monocalcium aluminate [P2_1/m], Na dopant on an Al site (Na_{Al}) (site 1 of 2), 1 in 8 | DFT (PBEsol) | substitution energy E_sub 8.4 eV
Br4Li2Mg [Cmmm], Bi dopant on a Mg site (Bi_{Mg}), 1 in 8 | HSE06 hybrid DFT | calculated maximum gap around the Fermi energy 3.121 eV | calculated energy gap between occupied and unoccupied states 1.303 eV | total magnetic moment per cell 1 μ_B
BaNa2Se4Si(100) slab [I-42m], 7.4 Å film | r2SCAN meta-GGA | surface energy γ 0.4 J m⁻²
L12 TiPd3 [Pm-3m], V substituting for Ti, 1 in 8 | HSE06 hybrid DFT | spin polarization ratio near the Fermi energy 6.72 % | largest on-site spin moment 2.051 μ_B
ordered BaSe0.25Te0.75 [Cmmm] | r2SCAN meta-GGA | cell volume per atom 42 Å^3/atom
AgAlSnTe4 [I-4], neutral Te vacancy, 35-atom cell, from the pure elements | DFT (PBEsol) | defect formation enthalpy ΔHf 1.5 eV
L12 Ni3Ge [Pm-3m], Li substituting for Ge, 1 in 8 | HSE06 hybrid DFT | electronic density of states near the Fermi level (within about 0.4 eV) 0.206 states/eV per atom | spin polarization ratio near the Fermi energy 58.22 % | total magnetic moment per cell 13.38 μ_B | largest on-site spin moment 0.690 μ_B
ordered Sr2Mg0.5Zn0.5Sb2 [Cm] | SOGGA | me* 0.28 m_0
Ca2O6PbSn(010) slab [P2_1/c], 11.6 Å film | HSEsol | ionization potential 7.3 eV
lithium metasilicate [Cmc2_1], Al dopant on a Si site (Al_{Si}), 1 in 6 | WC | total magnetic moment per cell 1 μ_B | largest on-site spin moment 0.223 μ_B
HfSe2TaTe2 [Cm], 2D slab, 1 layer | rVV10 | cleaving energy 0.5 J m⁻²
CuIr2Si3Sr2 [Amm2] | r2SCAN+SOC | electronic density of states near the Fermi level (within about 0.2 eV) 0.418 states/eV per atom